Relaxed structures from a DFT study of an O vacancy near the interface of SiO2 on the polar faces of Al0.25Ga0.75N

They can include metastable forms and reference structures, such as a clean host or a free molecule. Learned potentials proposed many of the starting structures, and made any amorphous part.

A periodic cell (Al20Ga59H6N75O72Si33, charge +1, net moment 1 μB), relaxed in r2SCAN:
265
Lattice="11.4786 0 0 -0.4415 11.4701 0 0.8757 -0.6175 24.9292" pbc="T T T"
N 2.271 8.861 0.433
N 8.473 7.201 0.46
N 4.608 11.083 0.563
N 9.382 4.178 0.657
N 6.217 4.918 0.723
N 3.273 5.739 0.7
N 0.138 6.465 0.692
N 5.398 7.958 0.658
N 7.203 1.926 0.843
N 1.012 3.414 0.835
N 10.731 9.586 0.832
N 7.767 10.358 0.816
N 1.855 0.431 0.862
N 10.355 1.151 0.908
N 4.109 2.718 0.935
Ga 8.009 5.429 1.229
Ga 10.27 7.733 1.217
Ga 4.074 9.323 1.199
Ga 6.771 0.109 1.335
Ga 3.727 0.867 1.294
Ga 11.131 4.719 1.326
Ga 1.899 7.05 1.257
Ga 7.198 8.543 1.279
Al 1.027 10.084 1.281
Al 0.572 1.678 1.45
Ga 8.992 2.414 1.383
Ga 2.765 3.998 1.413
Al 4.997 6.199 1.357
Al 9.464 10.876 1.428
Ga 5.888 3.193 1.479
N 8.014 5.471 3.219
N 1.955 7.037 3.243
N 10.257 7.744 3.199
N 7.138 8.508 3.231
N 4.086 9.248 3.204
N 1.083 10.004 3.194
N 6.754 0.112 3.283
N 3.707 0.876 3.271
N 0.609 1.667 3.312
N 8.954 2.429 3.327
N 2.79 4.024 3.347
N 11.151 4.713 3.271
N 4.986 6.243 3.26
N 9.426 10.816 3.299
N 5.89 3.23 3.391
Al 5.404 8.011 3.849
Ga 1.932 0.349 3.867
Ga 10.303 1.15 3.91
Ga 7.189 1.898 3.946
Ga 4.104 2.678 3.927
Ga 1.014 3.461 3.932
Ga 9.372 4.234 3.905
Al 6.299 5 3.901
Al 3.244 5.774 3.899
Ga 0.149 6.504 3.86
Ga 8.493 7.244 3.867
Al 2.365 8.782 3.873
Ga 10.765 9.523 3.853
Ga 7.638 10.295 3.894
Ga 4.553 11.041 3.902
N 1.922 0.356 5.818
N 10.3 1.139 5.843
N 6.304 4.995 5.8
N 3.214 5.784 5.808
N 0.179 6.475 5.839
N 8.503 7.264 5.823
N 5.395 8.048 5.767
N 2.389 8.761 5.806
N 10.762 9.533 5.808
N 7.171 1.861 5.884
N 4.098 2.674 5.868
N 0.982 3.47 5.864
N 9.426 4.239 5.854
N 7.6 10.328 5.852
N 4.58 11.025 5.872
Ga 0.598 1.648 6.442
Ga 8.96 2.422 6.432
Ga 2.769 3.984 6.444
Al 11.169 4.723 6.435
Al 1.915 7.013 6.428
Ga 10.284 7.753 6.428
Al 4.124 9.274 6.447
Ga 9.407 10.807 6.41
Al 6.745 0.109 6.462
Ga 3.689 0.866 6.458
Ga 5.879 3.209 6.474
Ga 8.059 5.483 6.494
Ga 4.994 6.268 6.494
Ga 7.158 8.523 6.474
Ga 1.048 10.047 6.452
N 11.174 4.697 8.322
N 9.408 10.796 8.346
N 6.739 0.128 8.36
N 3.666 0.911 8.414
N 0.633 1.606 8.387
N 8.957 2.405 8.353
N 5.85 3.245 8.435
N 2.805 3.945 8.386
N 1.925 7.004 8.35
N 10.256 7.768 8.375
N 7.121 8.491 8.444
N 4.162 9.245 8.374
N 8.015 5.454 8.451
N 5.045 6.261 8.496
N 1.059 10.106 8.451
Ga 10.294 1.127 8.934
Al 4.106 2.695 8.939
Ga 0.112 6.488 8.941
Al 1.951 0.415 8.999
Ga 7.191 1.925 9.004
Ga 1.024 3.42 9.005
Ga 9.404 4.185 8.988
Ga 3.262 5.708 9.043
Ga 2.392 8.784 8.975
Ga 10.72 9.54 8.991
Ga 7.63 10.298 8.964
Ga 4.544 11.061 9.022
Al 6.304 4.965 9.127
Ga 8.499 7.241 9.08
Al 5.414 8.018 9.148
N 10.292 1.139 10.841
N 4.076 2.731 10.785
N 0.994 3.338 10.948
N 9.43 4.113 10.896
N 0.153 6.517 10.869
N 7.661 10.296 10.884
N 1.975 0.428 10.956
N 7.241 1.924 10.97
N 3.189 5.75 11.037
N 8.531 7.225 11.029
N 2.365 8.756 11.022
N 10.74 9.569 10.979
N 4.524 11.031 10.994
N 6.3 4.933 11.105
N 5.354 8.07 11.13
Al 1.866 6.986 11.245
Ga 1.043 10.101 11.291
Ga 6.769 0.12 11.493
Ga 3.805 0.997 11.525
Al 0.541 1.583 11.513
Al 9.011 2.386 11.527
Ga 11.192 4.686 11.482
Ga 9.396 10.853 11.46
Ga 5.805 3.08 11.567
Ga 7.216 8.526 11.634
Ga 2.738 3.905 11.653
Ga 8.154 5.393 11.654
Ga 10.308 7.745 11.724
Ga 4.966 6.224 11.815
Al 4.043 9.359 11.79
O 4.998 1.849 13.041
O 11.739 1.017 13.137
O 9.29 2.124 13.221
H 2.797 3.757 13.171
O 11.389 5.064 13.241
H 10.522 7.885 13.235
O 6.917 -0.112 13.271
O 8.687 5.118 13.364
O 7.544 8.883 13.409
O 3.51 9.689 13.462
O 9.124 11.02 13.577
O 4.919 6.062 13.651
Si 10.307 1.072 13.879
Si 7.562 10.393 13.925
Si 10.085 5.12 14.168
Si 5.139 2.132 14.648
O 6.24 3.349 14.727
Si 4.135 6.23 15.049
O 3.295 7.609 15.003
Si 3.364 9.209 15.008
O 10.06 6.445 15.132
O 3.671 2.496 15.212
O 10.197 3.921 15.245
O 3.023 5.05 15.257
O 10.591 1.341 15.442
O 7.156 10.517 15.496
O 5.651 0.915 15.63
O 1.132 3.086 15.768
O 7.664 5.505 15.823
Si 2.67 3.59 15.868
O 2.042 9.637 15.869
O 4.647 9.787 15.872
Si 11.035 2.808 16.021
Si 7.037 3.997 15.993
Si 5.735 10.945 16.085
Si 8.886 6.545 16.214
O 5.061 6.38 16.406
O 8.599 8.156 16.397
O 10.992 9.456 16.41
O 8.106 2.922 16.542
Si 9.547 9.262 17.111
Si 0.999 9.359 17.085
O 5.932 4.094 17.185
O 8.794 10.705 17.289
O 2.968 3.657 17.438
O 10.505 2.8 17.576
Si 5.555 5.572 17.739
O 9.39 6.051 17.675
O 6.564 -0.443 17.864
Si 8.915 2.808 17.944
O 1.131 7.927 17.871
O 1.214 10.544 18.202
Si 8.26 -0.166 18.418
O 6.878 6.129 18.533
O 8.422 1.403 18.608
O 9.868 8.851 18.645
Si 4.426 11 18.676
Si 3.021 4.527 18.778
O 4.353 5.454 18.803
O 1.736 5.505 18.905
Si 8.399 5.618 18.882
O 8.496 3.992 18.971
O 4.519 1.031 19.148
Si 1.359 7.045 19.235
Si 1.415 -0.469 19.752
O 4.261 9.823 19.778
O 8.2 10.532 19.792
O 3.111 3.38 19.901
O 2.042 1.004 20.017
O 2.654 7.689 19.972
Si 9.665 9.787 19.959
O 10.858 10.896 20.079
Si 3.444 1.831 20.151
O 8.936 6.304 20.23
O 11.546 6.998 20.236
Si 3.107 9.051 20.702
O 1.8 10.014 20.734
Si 10.112 7.119 20.987
O 9.721 8.698 21.131
O 4.237 1.88 21.542
O 5.794 -0.223 22.034
O 3.576 8.703 22.209
O 10.077 6.527 22.52
Si 5.223 1.165 22.589
O 6.107 8.662 23.118
O 5.33 4.218 23.201
O 11.444 4.324 23.246
O 1.528 7.331 23.222
O 10.204 1.939 23.347
O 6.411 1.964 23.347
O 8.757 4.117 23.347
O 2.731 4.721 23.322
O 7.378 6.286 23.365
O 8.195 -0.536 23.517
O 1.549 0.9 23.474
O 4.648 6.639 23.514
Ga 6.007 10.4 23.495
Si 2.664 8.4 23.551
O 8.706 8.364 23.553
O 10.329 10.371 23.564
O 4.137 0.614 23.738
Ga 6.995 3.748 23.708
Ga 1.171 5.591 23.67
Si 8.935 6.781 23.651
O 1.967 9.882 23.66
Si 10.19 3.484 23.768
Si 4.182 5.1 23.826
Si 6.124 7.264 23.81
Ga 11.277 0.612 23.861
Si 2.699 -0.044 24.038
Si 8.857 9.892 23.973
H 8.041 1.28 24.747
H 1.919 2.784 24.739
H 11.555 9.064 24.74
H 5.079 2.145 24.851

A periodic cell (Al20Ga59H6N75O72Si33, charge +2), relaxed in r2SCAN:
265
Lattice="11.4786 0 0 -0.4415 11.4701 0 0.8757 -0.6175 24.9292" pbc="T T T"
N 8.432 7.209 0.439
N 2.266 8.786 0.439
N 9.366 4.15 0.614
N 6.205 4.879 0.698
N 3.274 5.689 0.68
N 0.116 6.416 0.668
N 5.369 7.932 0.654
N 4.579 11.033 0.739
N 1.933 0.393 0.788
N 10.391 1.114 0.85
N 7.195 1.887 0.835
N 1.012 3.373 0.797
N 10.702 9.552 0.791
N 7.719 10.367 0.78
N 4.094 2.643 0.889
Ga 7.999 5.407 1.196
Ga 1.878 6.984 1.246
Ga 10.248 7.695 1.187
Al 1.014 10.037 1.226
Ga 9.005 2.375 1.331
Ga 11.117 4.67 1.3
Al 4.989 6.163 1.343
Ga 7.169 8.537 1.271
Ga 4.037 9.241 1.268
Ga 6.772 0.092 1.409
Ga 3.718 0.833 1.404
Al 0.606 1.627 1.395
Ga 2.765 3.95 1.383
Al 9.442 10.85 1.371
Ga 5.876 3.156 1.462
N 11.136 4.667 3.241
N 7.997 5.437 3.189
N 4.973 6.207 3.245
N 1.934 6.991 3.226
N 10.236 7.706 3.17
N 7.116 8.484 3.219
N 4.063 9.203 3.24
N 1.063 9.972 3.155
N 6.739 0.082 3.326
N 3.687 0.846 3.326
N 0.606 1.62 3.265
N 8.944 2.389 3.284
N 2.782 3.979 3.318
N 9.401 10.785 3.251
N 5.872 3.193 3.372
Ga 0.123 6.461 3.833
Ga 8.472 7.21 3.845
Ga 10.738 9.491 3.815
Ga 1.901 0.303 3.871
Ga 10.291 1.112 3.875
Ga 7.184 1.876 3.946
Ga 4.092 2.656 3.943
Ga 1.001 3.417 3.901
Ga 9.355 4.194 3.874
Al 6.285 4.964 3.885
Al 3.228 5.733 3.879
Al 5.391 7.969 3.856
Al 2.33 8.738 3.863
Ga 7.633 10.259 3.899
Ga 4.538 10.998 3.929
N 1.892 0.32 5.814
N 10.272 1.102 5.815
N 0.959 3.433 5.834
N 9.4 4.199 5.825
N 6.282 4.955 5.784
N 3.193 5.744 5.784
N 0.149 6.434 5.81
N 8.473 7.23 5.802
N 5.375 8.009 5.767
N 2.357 8.722 5.79
N 10.727 9.502 5.773
N 7.149 1.83 5.88
N 4.078 2.641 5.877
N 7.579 10.293 5.85
N 4.555 10.988 5.886
Ga 0.565 1.618 6.421
Ga 8.938 2.39 6.422
Ga 2.74 3.951 6.432
Al 11.14 4.682 6.409
Al 1.886 6.966 6.397
Ga 10.257 7.718 6.396
Al 4.095 9.231 6.436
Ga 1.01 10.004 6.424
Ga 9.381 10.773 6.405
Al 6.726 0.076 6.457
Ga 3.659 0.831 6.452
Ga 5.863 3.177 6.477
Ga 8.038 5.445 6.475
Ga 4.971 6.226 6.482
Ga 7.137 8.491 6.474
N 8.923 2.374 8.346
N 11.137 4.655 8.298
N 1.891 6.952 8.309
N 10.226 7.735 8.341
N 6.711 0.093 8.358
N 3.626 0.873 8.417
N 0.592 1.578 8.363
N 5.826 3.209 8.44
N 2.771 3.911 8.37
N 7.989 5.419 8.431
N 7.093 8.468 8.449
N 4.127 9.207 8.36
N 1.013 10.064 8.408
N 9.366 10.764 8.35
N 5.018 6.225 8.483
Ga 10.259 1.101 8.921
Al 4.073 2.669 8.922
Ga 0.077 6.448 8.904
Ga 2.342 8.734 8.921
Al 1.89 0.366 8.95
Ga 7.163 1.885 9.009
Ga 0.99 3.391 8.993
Ga 9.373 4.152 8.988
Ga 3.231 5.673 9.026
Ga 10.686 9.5 8.969
Ga 7.59 10.272 8.988
Ga 4.518 11.018 8.989
Al 6.282 4.936 9.12
Ga 8.475 7.204 9.053
Al 5.381 7.982 9.133
N 10.254 1.118 10.83
N 4.037 2.699 10.774
N 11.586 6.479 10.824
N 1.895 0.374 10.903
N 0.96 3.311 10.936
N 9.393 4.078 10.905
N 2.305 8.696 10.923
N 7.599 10.292 10.946
N 7.208 1.867 10.982
N 3.158 5.715 11.02
N 8.505 7.196 10.992
N 10.698 9.537 10.958
N 4.479 11.002 10.991
N 6.279 4.915 11.092
N 5.315 8.053 11.123
Al 1.817 6.935 11.215
Ga 3.696 0.945 11.346
Ga 1.009 10.041 11.284
Ga 9.376 10.833 11.429
Ga 6.693 0.097 11.536
Al 0.499 1.561 11.491
Al 8.974 2.351 11.528
Ga 11.159 4.664 11.484
Ga 5.781 3.075 11.564
Ga 7.19 8.473 11.608
Ga 2.701 3.879 11.654
Ga 8.134 5.378 11.664
Ga 10.275 7.706 11.702
Al 3.941 9.308 11.715
Ga 4.932 6.197 11.806
O 5.189 2.03 13.046
O 11.703 1.035 13.125
O 9.207 2.067 13.229
H 2.774 3.745 13.172
O 11.422 5.131 13.215
H 10.536 7.867 13.203
O 3.172 9.685 13.284
O 8.738 5.244 13.364
O 7.701 8.736 13.379
O 6.319 11.022 13.404
O 4.922 6.096 13.636
O 9.125 11.008 13.578
Si 10.297 1.102 13.905
Si 7.737 10.187 13.987
Si 10.133 5.212 14.174
Si 5.257 2.393 14.627
O 6.36 3.579 14.779
Si 3.213 9.284 14.87
Si 4.166 6.314 15.048
O 3.338 7.697 14.953
Si 5.724 11.066 15.045
O 3.779 2.667 15.199
O 10.232 3.952 15.181
O 10.16 6.513 15.171
O 3.028 5.167 15.287
O 5.825 1.09 15.436
O 10.617 1.404 15.45
O 4.552 10.057 15.409
O 7.177 10.462 15.486
O 1.194 3.147 15.731
O 1.966 9.658 15.842
Si 2.717 3.691 15.881
O 7.8 5.607 15.908
Si 11.092 2.885 16.005
Si 7.158 4.112 16.092
Si 9.01 6.666 16.281
O 5.124 6.47 16.377
O 8.694 8.27 16.447
O 10.949 9.683 16.57
O 8.181 2.996 16.651
Si 0.986 9.448 17.133
O 6.019 4.215 17.248
Si 9.513 9.404 17.286
O 3.015 3.728 17.453
O 8.649 10.758 17.537
O 10.619 2.954 17.564
Si 5.625 5.707 17.741
O 9.504 6.206 17.753
O 1.066 7.981 17.868
Si 9.049 2.92 18.031
O 1.366 10.58 18.251
O 6.945 6.27 18.537
O 6.757 -0.212 18.828
Si 8.369 -0.01 18.817
O 8.722 1.556 18.819
Si 3.099 4.628 18.775
O 4.402 5.595 18.784
O 9.885 8.93 18.792
O 1.801 5.584 18.89
Si 8.463 5.76 18.917
O 8.604 4.143 19.009
Si 1.353 7.101 19.222
O 4.497 1.021 19.4
Si 1.571 -0.35 19.767
Si 5.512 -0.179 19.844
O 3.251 3.512 19.932
O 4.405 9.811 19.935
O 1.983 1.203 19.977
O 2.599 7.832 19.959
Si 9.855 9.857 20.133
Si 3.405 1.943 20.22
O 8.492 10.724 20.156
O 11.062 10.928 20.172
O 8.929 6.45 20.293
O 11.576 6.944 20.258
Si 3.165 9.116 20.73
O 2.02 10.263 20.823
Si 10.178 7.151 21.042
O 9.965 8.741 21.276
O 5.965 0.197 21.389
O 3.98 1.944 21.756
O 3.564 8.676 22.243
Si 5.225 1.207 22.428
O 10.073 6.534 22.575
O 5.344 4.191 23.166
O 11.42 4.287 23.183
O 1.542 7.226 23.189
O 5.952 8.716 23.187
O 10.278 1.892 23.32
O 8.729 4.012 23.289
O 2.731 4.629 23.328
O 7.34 6.313 23.346
O 4.424 0.043 23.439
O 1.714 0.798 23.416
O 6.334 1.888 23.353
O 7.953 -0.543 23.506
O 4.615 6.598 23.496
O 8.594 8.408 23.509
O 10.17 10.448 23.501
Ga 1.163 5.508 23.645
Si 8.892 6.836 23.638
Si 2.667 8.283 23.551
Si 10.182 3.438 23.72
Ga 6.989 3.717 23.696
O 1.897 9.736 23.716
Ga 11.388 0.582 23.799
Si 4.178 5.046 23.806
Si 6.071 7.27 23.807
Ga 5.793 10.388 23.771
Si 8.715 9.947 23.926
Si 2.816 -0.215 23.958
H 8.017 1.203 24.741
H 1.934 2.766 24.702
H 11.534 9.008 24.698
H 5.101 2.042 24.804

A periodic cell (Al20Ga59H6N75O72Si33), relaxed in r2SCAN:
265
Lattice="11.4786 0 0 -0.4415 11.4701 0 0.8757 -0.6175 24.9292" pbc="T T T"
N 8.453 7.21 0.464
N 2.242 8.87 0.457
N 4.586 11.091 0.564
N 9.36 4.186 0.662
N 6.195 4.929 0.721
N 3.252 5.752 0.7
N 0.115 6.47 0.702
N 5.378 7.969 0.659
N 7.182 1.936 0.842
N 0.993 3.428 0.839
N 10.704 9.594 0.847
N 7.747 10.366 0.822
N 1.843 0.456 0.887
N 10.335 1.16 0.915
N 4.091 2.728 0.929
Ga 7.987 5.439 1.225
Ga 10.25 7.741 1.22
Ga 4.054 9.334 1.198
Ga 6.749 0.116 1.325
Ga 3.714 0.879 1.295
Ga 11.109 4.727 1.328
Ga 1.876 7.057 1.261
Ga 7.178 8.551 1.277
Al 1.002 10.105 1.283
Ga 8.971 2.422 1.381
Ga 2.749 4.009 1.407
Al 4.978 6.211 1.353
Al 9.442 10.887 1.43
Al 0.552 1.694 1.454
Ga 5.869 3.205 1.474
N 8 5.481 3.217
N 1.942 7.045 3.246
N 10.244 7.752 3.202
N 7.125 8.516 3.23
N 4.073 9.258 3.204
N 1.069 10.016 3.196
N 6.74 0.121 3.278
N 3.697 0.887 3.273
N 0.595 1.68 3.315
N 8.939 2.439 3.325
N 2.778 4.034 3.343
N 11.138 4.722 3.273
N 4.973 6.253 3.257
N 9.412 10.826 3.301
N 5.877 3.24 3.387
Al 5.391 8.02 3.846
Ga 10.753 9.532 3.85
Ga 1.92 0.36 3.863
Ga 10.29 1.161 3.906
Ga 7.175 1.907 3.941
Ga 4.092 2.689 3.924
Ga 1.004 3.473 3.931
Ga 9.358 4.244 3.902
Al 6.286 5.01 3.897
Al 3.233 5.783 3.897
Ga 0.137 6.513 3.86
Ga 8.48 7.253 3.865
Al 2.352 8.792 3.87
Ga 7.624 10.304 3.889
Ga 4.542 11.05 3.899
N 1.917 0.365 5.813
N 10.295 1.149 5.837
N 9.421 4.248 5.849
N 6.298 5.004 5.795
N 3.209 5.793 5.804
N 0.175 6.483 5.836
N 8.498 7.271 5.818
N 5.387 8.054 5.763
N 2.384 8.769 5.801
N 10.759 9.541 5.801
N 7.593 10.336 5.845
N 7.164 1.87 5.877
N 4.092 2.684 5.864
N 0.979 3.48 5.862
N 4.573 11.032 5.867
Ga 0.595 1.657 6.437
Ga 8.954 2.43 6.425
Ga 2.766 3.994 6.444
Al 11.164 4.731 6.431
Al 1.912 7.021 6.425
Ga 10.28 7.762 6.422
Al 4.118 9.281 6.446
Ga 1.045 10.055 6.449
Ga 9.404 10.814 6.399
Al 6.739 0.118 6.455
Ga 3.684 0.875 6.454
Ga 5.874 3.218 6.471
Ga 8.052 5.489 6.491
Ga 4.989 6.275 6.496
Ga 7.151 8.529 6.468
N 6.738 0.135 8.348
N 8.96 2.412 8.342
N 11.175 4.706 8.314
N 1.929 7.011 8.342
N 9.415 10.803 8.329
N 3.668 0.92 8.405
N 0.639 1.613 8.377
N 5.851 3.253 8.428
N 2.809 3.955 8.382
N 8.014 5.458 8.443
N 10.26 7.777 8.364
N 7.119 8.493 8.431
N 4.162 9.25 8.368
N 1.063 10.113 8.442
N 5.046 6.266 8.495
Ga 10.297 1.133 8.923
Al 4.109 2.703 8.938
Ga 0.117 6.498 8.934
Ga 7.636 10.303 8.942
Al 1.956 0.421 8.994
Ga 7.193 1.933 8.996
Ga 1.027 3.429 8.997
Ga 9.406 4.191 8.982
Ga 2.394 8.789 8.98
Ga 10.725 9.548 8.987
Ga 4.544 11.066 9.018
Al 6.306 4.97 9.131
Ga 3.263 5.717 9.051
Ga 8.503 7.246 9.067
Al 5.414 8.024 9.149
N 10.306 1.145 10.822
N 4.085 2.739 10.78
N 7.678 10.297 10.846
N 1.989 0.434 10.945
N 1.004 3.349 10.934
N 9.44 4.116 10.888
N 0.161 6.528 10.854
N 7.252 1.931 10.95
N 3.195 5.758 11.044
N 8.543 7.225 11.005
N 2.372 8.76 11.019
N 10.752 9.575 10.967
N 4.529 11.034 10.982
N 6.31 4.936 11.107
N 5.359 8.073 11.127
Al 1.869 6.992 11.261
Ga 1.054 10.109 11.296
Ga 6.784 0.119 11.46
Ga 3.825 1.006 11.528
Al 0.554 1.594 11.493
Al 9.021 2.385 11.513
Ga 11.202 4.696 11.471
Ga 9.406 10.859 11.454
Ga 5.816 3.079 11.581
Ga 8.168 5.401 11.65
Ga 7.229 8.531 11.605
Ga 2.747 3.908 11.654
Ga 10.311 7.752 11.717
Ga 4.978 6.228 11.835
Al 4.051 9.367 11.806
O 5.045 1.866 13.02
O 11.767 1.045 13.117
O 6.954 -0.15 13.215
O 9.301 2.12 13.202
H 2.802 3.745 13.169
O 11.438 5.106 13.216
H 10.534 7.883 13.227
O 8.742 5.164 13.347
O 7.624 8.867 13.357
O 3.501 9.679 13.465
O 9.176 11.022 13.496
O 4.949 6.045 13.666
Si 10.332 1.077 13.856
Si 7.613 10.378 13.881
Si 10.138 5.132 14.156
Si 5.222 2.104 14.647
O 6.329 3.325 14.712
O 3.351 7.612 15.014
Si 3.48 9.218 15.04
Si 4.162 6.218 15.073
O 3.756 2.501 15.204
O 10.253 3.885 15.167
O 10.127 6.415 15.163
O 3.048 5.037 15.258
O 10.624 1.331 15.417
O 7.298 10.538 15.431
O 5.73 0.868 15.555
O 1.195 3.052 15.69
O 4.853 9.734 15.744
O 7.715 5.487 15.826
Si 2.724 3.564 15.856
Si 11.1 2.799 15.974
Si 7.103 3.967 15.998
O 2.199 9.659 15.974
Si 5.879 10.937 16.121
Si 8.932 6.535 16.228
O 5.065 6.322 16.449
O 8.694 8.152 16.375
O 11.141 9.375 16.405
O 8.187 2.912 16.555
Si 9.677 9.239 17.089
O 5.971 4.036 17.166
Si 1.113 9.367 17.153
O 9.041 10.718 17.246
O 2.962 3.614 17.436
O 10.612 2.857 17.532
O 6.875 -0.365 17.675
O 9.4 6.043 17.699
Si 5.557 5.484 17.766
Si 9.029 2.787 17.943
O 1.245 7.947 17.954
Si 8.378 -0.176 18.292
O 1.197 10.556 18.305
Si 3.937 10.968 18.528
O 8.672 1.37 18.617
O 6.878 6.044 18.559
O 9.947 8.79 18.629
Si 2.98 4.462 18.793
O 4.366 5.315 18.843
O 1.737 5.493 18.874
Si 8.412 5.57 18.892
O 8.572 3.953 18.978
O 4.19 1.041 19.098
Si 1.374 7.012 19.289
O 8.167 10.442 19.67
O 2.891 3.339 19.94
Si 9.611 9.732 19.914
O 3.884 9.972 19.875
Si 0.853 10.941 19.875
O 2.629 7.589 20.137
O 10.729 10.902 20.095
Si 3.289 1.801 20.215
O 11.524 6.932 20.245
O 1.912 0.911 20.287
O 8.917 6.249 20.256
Si 2.935 9.038 20.789
O 1.495 9.812 20.848
Si 10.092 7.089 20.982
O 9.668 8.656 21.108
O 4.201 1.915 21.545
O 5.785 -0.199 22.032
O 3.505 8.757 22.29
O 10.063 6.523 22.534
Si 5.188 1.178 22.57
O 6.097 8.675 23.12
O 5.307 4.242 23.198
O 11.427 4.315 23.256
O 2.705 4.747 23.326
O 1.461 7.353 23.274
O 10.169 1.94 23.364
O 6.367 1.979 23.358
O 8.732 4.12 23.355
O 7.36 6.297 23.37
O 8.172 -0.523 23.537
O 1.527 0.932 23.512
O 4.629 6.657 23.521
Ga 5.981 10.415 23.478
Si 2.596 8.422 23.603
O 8.69 8.373 23.559
O 10.31 10.377 23.578
O 4.111 0.601 23.73
Ga 6.967 3.753 23.699
Ga 1.136 5.6 23.672
Si 8.917 6.79 23.65
O 1.878 9.895 23.745
Si 10.164 3.487 23.773
Si 4.159 5.121 23.823
Si 6.105 7.278 23.807
Ga 11.255 0.618 23.86
Si 8.835 9.901 23.976
Si 2.671 -0.028 24.061
H 8.023 1.289 24.746
H 1.893 2.793 24.743
H 5.07 2.15 24.844
H 11.529 9.073 24.756
